Simulation summary

compound; symmetry; method; remark; total magnetic moment per atom [Bohr magnetons per atom]; experimental value
Pt2Sb3V; P-6m2; r2SCAN+rVV10; -; 0.00; -
BCo2; Cmcm; r2SCAN; the magnetic order is undecided; 0.89; BCo2 (I4/mcm): saturation moment per atom 0.507 μB (printed per 3d atom)